Computed values

With r2SCAN, we obtain for LaTaB4 [P6/mmm] a 2p-projected electron count per B site in the occupied bands of 2.4 and an occupied B 2p band center relative to the Fermi level of -4.86 eV.

Calculations on Sc3Pd2In [P4/mmm] with r2SCAN yield an unscreened plasma frequency of 5.12 eV, an RMS Fermi velocity of 5.77 ×10⁵ m/s, a ρλ of 11.3 ×10⁻¹⁶ Ω m², a minimum plasma frequency of 4.70 eV, a highest plasma frequency ω_p in any direction of 5.32 eV and a ρλ product along the best axis of 10.3 ×10⁻¹⁶ Ω m².